{"formula": "Hf2RuCu", "sg": "Fm-3m", "case": "+0.8% uniaxial strain along [110]", "xc": "GGA-PBEsol", "remark": "without LO-TO splitting", "maximum zone-center phonon frequency (no LO-TO splitting) [cm-1]": 163}
{"formula": "CuAl2Se4", "sg": "P-42m", "xc": "r²SCAN", "formation energy [eV/atom]": -0.7}
{"formula": "InGa4P5", "sg": "R3m", "xc": "r²SCAN", "atomic volume [Å3/atom]": 21}
{"formula": "In5Al", "sg": "C2/m", "xc": "HSE12s", "remark": "doubtful: it relaxed to a cell whose proportions differ from the given one's by over 8%", "N(E) within ~0.2 eV of E_F [states/eV per atom]": 0.383}
{"formula": "FeIrSi2", "sg": "P4/mmm", "xc": "PBEsol+DMFT", "largest long-lived d-shell local moment in the paramagnetic state [μB]": 0.295, "maximum short-time (τ = 0) d-shell moment [μB]": 1.634, "mass enhancement factor": 1.401}
{"formula": "Sr3Be3Sb2AsH3", "sg": "R3", "xc": "HISS+SOC", "m_h* (harmonic average over directions) [mₑ]": 0.508, "Hill shear modulus [GPa]": 45.77, "VRH Young's modulus [GPa]": 108.1, "highest zone-center phonon frequency of the computed cell [cm-1]": 1514, "ΔE_mix vs. P3m1 SrBeAsH and P3m1 SrBeSbH [meV per atom]": 6.960, "Hill-averaged Poisson ratio": 0.181}
{"formula": "Pt3RhCu2Al6", "sg": "I4mm", "xc": "N12", "calculated electronic band gap [eV]": 0.0}
{"formula": "In3Ga2Al2P7", "sg": "I-4m2", "xc": "PET-OMAD-S (machine-learned potential)", "atomic volume [Å3/atom]": 22}
{"formula": "CsRb2AuF4", "sg": "Imm2", "xc": "GGA-PBEsol", "electron effective mass m* [mₑ]": 0.76}
{"formula": "LiBaAlSb2", "sg": "I-4m2", "xc": "r²SCAN", "atomic volume [Å3/atom]": 28}
{"formula": "rock salt titanium monocarbide", "sg": "Fm-3m", "case": "+2% uniaxial strain along [111], other dimensions held", "xc": "GFN1-xTB (tight binding)", "remark": "without LO-TO splitting", "maximum zone-center phonon frequency (no LO-TO splitting) [cm-1]": 363}
{"formula": "HgBiOS", "sg": "C2", "xc": "r²SCAN", "formation energy [eV/atom]": -0.7}